DFT results

the gas-phase ligand exchange Al(CH3)2Cl + SnCl4 → Al(CH3)Cl2 + Sn(CH3)Cl3
functional: ωB97X-D3(BJ)
reaction entropy at 298 K and 1 bar: 9.7 J/(mol K)
zero-point contribution to the reaction enthalpy: 3.8 kJ/mol

AlN(10-10) with one NH₂ on each surface Al atom and one H on each surface N atom, Cl atom (in Cl3Si; bonded to Si; Cl-Si 2.21 Å) of the adsorbed product of the step N-H* + SiCl4 → N-SiCl3* + HCl, surface concentration Γ = 1.08 nm⁻²
functional: r2SCAN on r2SCAN+rVV10 geometries
remark: the product may have lower forms
Bader charge of Cl (ground state): -0.77 e
Bader charge of Cl (with the core hole, counting its charge): 0.01 e
adsorbate's gain of Bader electrons with the core hole (which overstates the charge transfer): 0.14

diamond cubic Si in Fd-3m, Fᵢ-Pt(Si) associate, total spin moment of 0 μB in the +1 charge state and 1 μB in the 0 charge state, with a metastable structure in the +1 charge state
functional: DD-r2SCAN
remark: such values missed their lab check
emission width at 0 K (electron capture at charge +1): 0.11 eV
emission width at 0 K (hole capture at charge 0): 0.11 eV

Ni₂Si in Pnma, Cd(Ni), lowest of the nonequivalent sites, elemental-reference or zero-vacancy-energy bounds for the rich limits, equilibrium with other compounds disregarded
functional: PBEsol on r2SCAN geometries
remark: not checked against measurements
solution energy (Ni-rich, Cd from bulk Cd): 2.67 eV
solution energy (Si-rich, Cd from bulk Cd): 1.73 eV

O₂* → 2 O* on Ru(0001) with 1.3 nm⁻² of preadsorbed hexafluoroacetylacetonate, 1.59 nm² cell, hfac: hexafluoroacetylacetonate
functional: rev-vdW-DF2
remark: not checked against measurements; an adsorbed state may be short-lived; it may split as it lands
reaction energy (each species adsorbed separately): -4.04 eV

product complex of the gas-phase ligand exchange Ir(acac)3 + AlH3 → IrH(acac)2 + AlH2(acac), singlet; acac: acetylacetonate
functional: PBE0-D3(BJ)//ωB97X-D3(BJ)
remark: not checked against measurements
enthalpy at 298 K relative to the separated reactants: -281.9 kJ/mol

hexagonal La2O3 in P-3m1, Y on La's site, charge -1, spin 1/2, about Cs symmetry, nucleus: La with 7 O at 2.30 to 2.76 Å, 6.74 Å from the atom with the most spin
functional: PBEsol on HSE06 geometries
remark: the defect's images may have set the spin's place
net spin on the atom (in its Voronoi cell): 0.009 electrons

hydrolytic Si–O bond scission by water alone in aqueous Si(OH)₃-OAl(OH)₂(H₂O) (a molecular model of aluminum silicate), extra explicit H2O: 3, medium: pure water, mechanism: associative
functional: ωB97M-V/SMD//B3LYP-D4
remark: this method missed its lab check; includes the metal's uptake of water; the metal may hold too few waters; forms with a further bridge, which can be much lower, were left out
Gibbs energy of the second transition state relative to the separated reactants (H transfer, 25 °C): 53.3 kJ/mol

SiO₂(101) (α-cristobalite, 4.9 single silanols/nm²), reaction O-GaCl2* + H2O → O-GaCl(OH)* + HCl (co-reactant's ligand exchange; following O-H* + GaCl3 → O-GaCl2* + HCl; the grafted Ga is bonded to one O and one OH of the surface), A_cell = 1.63 nm²
functional: transition-state theory on RPBE//r2SCAN+rVV10
remark: r2SCAN+rVV10 missed its lab check on barriers; a higher saddle may lie on the way
log10 of the rate of crossing the barrier in s⁻¹ (from the gas at 1 Torr, per free site, 200 °C): -7.8
log10 of the rate of crossing the barrier in s⁻¹ (from the gas at 1 Torr, per free site, 300 °C): -6.1
log10 of the rate of crossing the barrier in s⁻¹ (from the gas at 1 Torr, per free site, 400 °C): -5.0
log10 of the rate constant of crossing the barrier in s⁻¹ (from the adsorbed state, 100 °C): -5.4
log10 of the rate constant of crossing the barrier in s⁻¹ (from the adsorbed state, 200 °C): -1.6
log10 of the rate constant of crossing the barrier in s⁻¹ (from the adsorbed state, 300 °C): 0.9

reaction Ir(hfac)(CO)2(g) + 25/2 H2(g) → Ir(s) + 2 CO2(g) + 5 CH4(g) + 6 HF(g), hfac: hexafluoroacetylacetonate
functional: r2SCAN+rVV10//rev-vdW-DF2
remark: this method missed its lab check, putting depositions too far uphill
electronic reaction energy: -10.87 eV
reaction free energy with each gas at 1 bar (200 °C): -9.77 eV
reaction free energy with each gas at 1 bar (300 °C): -9.91 eV
reaction free energy with each gas at 1 bar (400 °C): -10.00 eV

rutile GeO2 in P42/mnm, vacancy of O next to a vacancy of O, charge +1, spin 1/2, about C2h symmetry, nucleus: O with 3 Ge at 1.85 to 1.95 Å, 3.42 Å from the atom with the most spin, mean of 4 alike
functional: DD-PBE0 on HSE06 geometries
isotropic ¹⁷O hyperfine coupling a: -2.02 MHz
axial ¹⁷O hyperfine coupling b (A∥ = a + 2b): -0.39 MHz
quadrupole coupling eQVzz/h of ¹⁷O: 7.44 MHz
net spin on the atom (in its Voronoi cell): 0.002 electrons

monoclinic ZrO₂ in P2₁/c, Feᵢ diffusion, path: the lowest for long-range travel within one plane, charge 0
functional: HSE06
remark: the supercell may bias an open shell's anisotropy; not checked against measurements
slope of the migration barrier with tensile biaxial strain in the (001) plane: -128 meV/%
slope of the migration barrier with tensile strain under uniaxial stress along [100]: -14 meV/%